Computed values

## clean Cu(111), surface Cu atom (bonded to 9 Cu, and to As of the adsorbate; 0.1 Å above the adsorbate-free surface's top heavy atom) beside intact adsorbed AsH3, adsorbed at an areal density of 1.14/nm²
r2SCAN ΔSCF on r2SCAN+rVV10 geometries results
remark: its lab check passed, but had no case like this
Cu 2p3/2 binding energy (referenced to the Fermi level, calibrated to one measured line): 932.98 eV
copper 2p3/2 core-electron binding energy shift (ΔCEBE) from the same level in the substrate: 0.18 eV
initial-state component of the Cu 2p3/2 binding energy shift with respect to the substrate line: 0.26 eV
final-state contribution to the Cu 2p3/2 core-level shift relative to the substrate peak: -0.08 eV

## gaseous (N,N'-diisopropylacetamidinato)copper dimer ([Cu(iPr-amd)]2), Cu atom (bonded to 2 N; one of 2 alike), in the isolated-molecule limit
r2SCAN ΔSCF on r2SCAN+rVV10 geometries results
remark: its lab check passed, but lacked some of these elements; its calibration, in a metal, may not carry over; less sure for a transition metal in a compound
Cu 2p3/2 binding energy (referenced to the vacuum level, calibrated to one measured line): 937.50 eV